DFT results

HSE06-D3(BJ)//r2SCAN+rVV10 gives MoCl5 adsorbed on a full inhibitor layer of butanoic acid (bound by nPrCOOH + OH* → C4H7O2* + H2O; 3.4 per nm²), less one molecule per cell, on amorphous SiO2 surface bearing 4.1 OH groups per nm² (cell footprint 1.45 nm²) (remark: not checked against measurements; one patch of a glass that a learned potential made; the slab has a lower form) an energy of molecular adsorption, with negative values meaning bound of -1.20 eV.